Calculated properties

Compound; Case; Functional; Remark; Result
clean amorphous Al₂O₃ surface; "S atom (in SH; bonded to H, and to Al of the surface) of reacted H2S (split into SH (on Al) and H (on O)), 0.90 nm⁻² coverage"; HSE06 ΔSCF on r²SCAN+rVV10 geometries; "not checked against measurements; one small patch, and a learned potential made the glass; other products may be lower"; S 2p3/2 binding energy shift relative to S bonded to 2 H in gas-phase H₂S -2.53 eV
adsorbate-free Ru(0001); "S atom (in C4H4S; bonded to C, and to 2 Ru of the surface) of reacted thiophene (rearranged), 0.99 nm⁻² coverage"; r²SCAN ΔSCF on r²SCAN+rVV10 geometries; "not checked against measurements; other products may be lower"; "core-level S 2p3/2 binding-energy shift (relative to S bonded to 2 C in gaseous thiophene, after adding the adsorbate-free surface's work function) -2.44 eV; initial-state part of the S 2p3/2 shift (relative to S bonded to 2 C in gaseous thiophene, after adding the adsorbate-free surface's work function) 0.92 eV; final-state (screening) part of the S 2p3/2 shift (relative to S bonded to 2 C in gaseous thiophene, after adding the adsorbate-free surface's work function) -3.36 eV"
Si-terminated bare CoSi₂(111) surface (outermost trilayer Si-Co-Si); "S atom (in F3S; bonded to 3 F, and to Co of the surface) of reacted SF6 (split into F3S (on Co) and 3 × F (on Si)), 0.91 nm⁻² coverage"; RPBE ΔSCF on r²SCAN+rVV10 geometries; "not checked against measurements; other products may be lower"; EB(S 2p3/2) + Φ(adsorbate-free surface) − EB(S 2p3/2 of S bonded to 6 F in gas-phase SF₆) -7.18 eV
adsorbate-free Rh(111); S atom (bonded to 2 C, and to Rh of the surface) of intact adsorbed thiophene, 1.01 nm⁻² coverage; PBEsol ΔSCF on r²SCAN+rVV10 geometries; "not checked against measurements; at best metastable, as a reacted form is lower"; core-level S 2p3/2 binding-energy shift (relative to S bonded to 2 C in gaseous thiophene, after adding the adsorbate-free surface's work function) -1.01 eV